First-principles data

| Crystal | Space group | System | Functional | Result |
|---|---|---|---|---|
| h-BN | P6_3/mmc, hexagonal | B-site vacancy complexed with O substituting for N (V_{B}–O_{N}), at the measured lattice, charge 0, spin 1, about C2v symmetry, nucleus: N with 3 B at 1.44 to 1.46 Å, 2.37 Å from the atom with the most spin, mean of 2 alike | DD-PBE0 on HSE06 geometries | isotropic ¹⁴N hfcc 7.22 MHz; ¹⁴N anisotropic hyperfine constant b (A∥ = a + 2b) 1.40 MHz; ¹⁴N quadrupole coupling constant e²qQ/h 0.40 MHz; net unpaired spin inside the atomic Voronoi polyhedron 0.043 electrons |
| AlN | - | N-site vacancy complexed with Zr substituting for Al (V_{N}–Zr_{Al}), charge 0, spin 1, about Cs symmetry, nucleus: N with 4 Al at 1.87 to 1.91 Å, 3.56 Å from the atom with the most spin, mean of 2 alike | HSE06 | isotropic ¹⁴N hfcc 8.99 MHz; ¹⁴N anisotropic hyperfine constant b (A∥ = a + 2b) 1.38 MHz; net unpaired spin inside the atomic Voronoi polyhedron 0.060 electrons; PAW-sphere s spin population of the atom 0.006 electrons; PAW-sphere p spin population of the atom 0.034 electrons |